First-principles data

Task: estimate the PBEsol result for an atomically thin sheet of ReMoS4 (space group #59) (2-layer).
Answer: calculated Eg 0.00 eV

Q: What does HSE06+D3(BJ) give for the (11-20) surface of CdZnO2 (space group P3m1) (10.1 Å film)?
A: The ionization energy is 6.60 eV.

Q: What does rev-vdW-DF2 give for an atomically thin sheet of NiCoBr4 (space group #12) (2-layer)?
A: The work function φ is 6.02 eV.

Task: estimate the r2SCAN+D3(BJ) result for Na4H3F (space group Pm-3m).
Answer: θD^el 527.0 K

Task: estimate the LDA result for the (101) surface of Ta2Si (space group I4/mcm) (7.9 Å film).
Answer: density of states N(E) averaged over approximately EF ± 0.2 eV 0.835 states/eV per atom

Q: What does PBE give for aluminum antimonide?
A: The largest normal-mode wavenumber at the simulation cell's Brillouin-zone center is 328.4 1/cm.

Q: What does PBEsol give for an As-for-Se substitution in wurtzite zinc selenide (space group #186) (As doping level: 12.5%)?
A: The unit-cell parameter a is 3.951 Å, the unit-cell parameter c is 6.592 Å, the average nearest-neighbor distance at the 4-coordinate dopant site is 2.396 Å and the volume change per atom is -0.403 %.

Q: What does PBEsol+SOC give for TiWAl2Sn2 (space group Cc) (remark: doubtful: it includes the strain energy of another functional's geometry)?
A: The formation energy is -0.01 eV per atom.